Calculated properties

Crystal  Symmetry  Case  Method  Ionization energy [eV]
Mg2SeS  P3m1  (10-10) surface, ending in MgS over MgSe, from the bulk band edges  HSE  6.61
Li3As  P63/mmc  (10-11) surface, ending in Li over 2 Li, from the bulk band edges  r²SCAN  3.04
monoclinic LuPS₄ (lutetium orthothiophosphate)  P2₁/c, no. 14  (010) surface, a half layer of S termination above a half layer of S, Lu, PS, 2 S, PS, Lu, 2 S, 2 S and Lu, from the bulk band edges  r2SCAN+rVV10  6.80
monoclinic La1 O6 Sb1 Sr2  P2₁/c, no. 14  (010) surface, O termination above O and SrO, from the bulk band edges  HSE  6.69